Computed values

When Fe2TiSi (space group Fm-3m) is calculated with time-dependent r2SCAN, the energy loss at the strongest EEL peak by time-dependent density functional theory is 22.7 eV.